DFT results

Crystal & Space group & Method & Result \\
\hline
NaBaCuO$_{2}$ & P2/c, no. 13 & DFT-r2SCAN & hole mass 14° off [10$\bar{1}$] 1.6 m0; hole mass 7° off [101] 16 m0; effective hole mass parallel to b 17 m0 \\
ZrNb$_{3}$ & Cmcm, no. 63 & DFT-r2SCAN & Zr 4d PDOS per atom integrated over occupied states 3.0; occupied Zr 4d band centre relative to E$_{F}$ -1.57 eV; Nb 4d PDOS per atom integrated over occupied states 4.3; occupied Nb 4d band centre relative to E$_{F}$ -1.61 eV \\
KCaI2Br & P21/m & DFT-HSE06 & computed E$_{g}$ 4.78 eV \\
C49 HfSi$_{2}$ & - & DFT-r2SCAN & average Bader volume of Hf 13.4 Å^3; average Bader volume of Si 17.6 Å^3 \\